Computed values

Formula	Case	Functional	Remark	Result
O impurity in the Σ5 (001) twist GB of fcc Ir	substitutional at the most open Ir site, one solute per 0.74 nm²	r2SCAN meta-GGA	this method missed its lab check; the solute relaxes over 1 Å off that site	solute binding energy relative to a substitutional site in bulk Ir, negative if bound -0.63 eV
Ti at the Ir(111)/Ti-terminated TiN(111) coincidence interface	Γ = 1/1.02 atoms/nm², 16:13 interface supercell, twisted by 13.9°, TiN lattice strained 0.8% and 0.8%	DFT (PBEsol)	not checked against measurements; an idealized interface, with no sites tried inside the TiN	segregation energy at the most stable site, relative to a substitutional site in bulk Ir (negative = favorable segregation) 0.14 eV